First-principles data

With rev-vdW-DF2, we obtain for an ordered monolayer of the alcohol C4H10O (R-OH → RO* + ½ H2, R = butyl) on bare Cu(111) (3.64 molecules per nm², 1 per cell) (remark: this kind of calculation missed its lab check; such changes were mostly too negative) a work function change upon coating of -1.50 eV.

With rev-vdW-DF2, we obtain for an ordered monolayer of the carboxylic acid C13H26O2 (R-COOH → RCOO* + ½ H2, R = dodecyl) on bare TiN(100) (3.2 molecules per nm², 2 per cell) (remark: this kind of calculation missed its lab check; such changes were mostly too negative) a work function change upon coating of 0.20 eV.

Calculations on an ordered monolayer of the phosphonic acid C8H19O3P (R-PO(OH)2 → RPO3H* + ½ H2, R = octyl) on bare Ir(111) (3.93 molecules per nm², 1 per cell) with r2SCAN+rVV10 on rev-vdW-DF2 geometries (remark: this kind of calculation missed its lab check; such changes were mostly too negative) yield a work function change upon coating of -2.05 eV.

Calculations on an ordered monolayer of the amine C18H39N (R-NH2 → RNH2*, R = octadecyl) on pristine (110) facet of Mo (1-molecule cell, 4.77 molecules/nm²) with BEEF-vdW on rev-vdW-DF2 geometries (remark: this kind of calculation missed its lab check; such changes were mostly too negative) yield a work function change upon coating of -2.70 eV.

With optB88-vdW on rev-vdW-DF2 geometries, we obtain for an ordered monolayer of the thiol C7H8S (R-SH → RS* + ½ H2, R = benzyl) on pristine (110) facet of W (1-molecule cell, 3.54 molecules/nm²) (remark: this kind of calculation missed its lab check; such changes were mostly too negative; noisy by about 0.05 eV) a work function change upon coating of -1.63 eV.

With BEEF-vdW on rev-vdW-DF2 geometries, we obtain for an ordered monolayer of the silanetriol C6H8O3Si (O-H* + R-Si(OH)3 → O-Si(OH)2R* + H2O, R = phenyl) on α-cristobalite SiO2(101) with 4.9 single silanols per nm² (4.9 molecules per nm², 2 per cell) (remark: this kind of calculation missed its lab check; such changes were mostly too negative; the silanes aren't cross-linked; includes a rearrangement of the surface) a ΔΦ (vacuum level shift, no band bending) of -0.58 eV.

With optB88-vdW on rev-vdW-DF2 geometries, we obtain for an ordered monolayer of the sulfonic acid C10H5F17O3S (R-SO3H → RSO3* + H*, R = 1H,1H,2H,2H-perfluorodecyl, H* on a surface anion) on clean alpha-Al2O3 (0001) (1-molecule cell, 2.56 molecules/nm²) (remark: this kind of calculation missed its lab check; such changes were mostly too negative) a ΔΦ (vacuum level shift, no band bending) of 0.24 eV.

Calculations on an ordered monolayer of the alkyne C8H6 (R-C≡CH → RCC* + ½ H2, R = phenyl) on pristine (0001) facet of Ru (1-molecule cell, 3.17 molecules/nm²) with rev-vdW-DF2 (remark: this kind of calculation missed its lab check; such changes were mostly too negative) yield a work function change upon coating of -1.16 eV.

Calculations on an ordered monolayer of the alkene C14H12 (Si-H* + R-CH=CH2 → Si-CH2CH2R*, R = biphenyl-4-yl) on H-capped Si(111) (every first-layer Si bearing a single H) (2-molecule cell, 3.91 molecules/nm²) with rev-vdW-DF2 (remark: this kind of calculation missed its lab check; such changes were mostly too negative) yield a ΔΦ (vacuum level shift, no band bending) of -0.46 eV.

Calculations on an ordered monolayer of the sulfonic acid C8H18O3S (R-SO3H → RSO3* + H*, R = octyl, H* on a surface anion) on TiO2(101) (anatase, clean surface) (2-molecule cell, 5.17 molecules/nm²) with BEEF-vdW on rev-vdW-DF2 geometries (remark: this kind of calculation missed its lab check; such changes were mostly too negative) yield a ΔΦ (vacuum level shift, no band bending) of -0.81 eV.

With optB88-vdW on rev-vdW-DF2 geometries, we obtain for an ordered monolayer of the alcohol C10H5F17O (R-OH → RO* + H*, R = 1H,1H,2H,2H-perfluorodecyl, H* on a surface anion) on clean (001) surface of monoclinic WO3 (1-molecule cell, 1.84 molecules/nm²) (remark: this kind of calculation missed its lab check; such changes were mostly too negative; protons moved, so the layer isn't quite the equation's product) a ΔΦ (vacuum level shift, no band bending) of -0.43 eV.

Calculations on an ordered monolayer of the phosphonic acid C12H27O3P (R-PO(OH)2 → RPO3H* + ½ H2, R = dodecyl) on bare Au(111) (3.43 molecules per nm², 1 per cell) with rev-vdW-DF2 (remark: this kind of calculation missed its lab check; such changes were mostly too negative; without the herringbone reconstruction) yield a work function change upon coating of -0.81 eV.

With rev-vdW-DF2, we obtain for an ordered monolayer of the thiol C8H18S (R-SH → RS* + H*, R = octyl, H* on a surface anion) on bare rutile SnO2(110) (1-molecule cell, 2.33 molecules/nm²) (remark: this kind of calculation missed its lab check; sensitive to the slab's thickness; such changes were mostly too negative) a ΔΦ (vacuum level shift, no band bending) of -1.37 eV.

Calculations on an ordered monolayer of the phosphonic acid C12H24F3O3P (R-PO(OH)2 → RPO3H* + H*, R = 12,12,12-trifluorododecyl, H* on a surface anion) on pristine (111) face of Cu2O (2-molecule cell, 2.15 molecules/nm²) with optB88-vdW on rev-vdW-DF2 geometries (remark: this kind of calculation missed its lab check; such changes were mostly too negative; a non-stoichiometric surface may be more stable; a proton has passed between the heads, so the equation gives their average form; includes a rearrangement of the surface) yield a ΔΦ (vacuum level shift, no band bending) of -0.20 eV.

Calculations on an ordered monolayer of the thiol C4H10S (R-SH → RS* + ½ H2, R = butyl) on pristine (111) facet of Ag (1-molecule cell, 4.63 molecules/nm²) with BEEF-vdW on rev-vdW-DF2 geometries (remark: this kind of calculation missed its lab check; without the metal adatoms that real thiolates bind; such changes were mostly too negative) yield a work function change upon coating of -0.32 eV.

Calculations on an ordered monolayer of the phosphonic acid C11H25O3P (R-PO(OH)2 → RPO3H* + ½ H2, R = undecyl) on bare Co(0001) (3.81 molecules per nm², 1 per cell) with rev-vdW-DF2 (remark: this kind of calculation missed its lab check; such changes were mostly too negative) yield a work function change upon coating of -1.50 eV.

Calculations on an ordered monolayer of the amine C10H6F17N (R-NH2 → RNH2*, R = 1H,1H,2H,2H-perfluorodecyl) on clean (-111) surface of monoclinic HfO2 (1-molecule cell, 2.29 molecules/nm²) with optB88-vdW on rev-vdW-DF2 geometries (remark: this kind of calculation missed its lab check; such changes were mostly too negative) yield a ΔΦ (vacuum level shift, no band bending) of -0.66 eV.

With BEEF-vdW on rev-vdW-DF2 geometries, we obtain for an ordered monolayer of the phosphonic acid C2H7O3P (R-PO(OH)2 → RPO3H* + H*, R = ethyl, H* on a surface anion) on clean (-111) surface of monoclinic ZrO2 (1-molecule cell, 2.25 molecules/nm²) (remark: this kind of calculation missed its lab check; such changes were mostly too negative; protons moved, so the layer isn't quite the equation's product) a ΔΦ (vacuum level shift, no band bending) of -1.07 eV.

Calculations on an ordered monolayer of the thiol C6H6S (R-SH → RS* + ½ H2, R = phenyl) on pristine (111) facet of Pt (1-molecule cell, 3.75 molecules/nm²) with rev-vdW-DF2 (remark: this kind of calculation missed its lab check; such changes were mostly too negative) yield a work function change upon coating of -1.97 eV.

Calculations on an ordered monolayer of the carboxylic acid C5H10O2 (R-COOH → RCOO* + ½ H2, R = butyl) on bare Ta(110) (3.72 molecules per nm², 2 per cell) with optB88-vdW on rev-vdW-DF2 geometries (remark: this kind of calculation missed its lab check; such changes were mostly too negative; noisy by about 0.05 eV; a carboxylate has bent over, and binds through its carbon too) yield a work function change upon coating of -1.62 eV.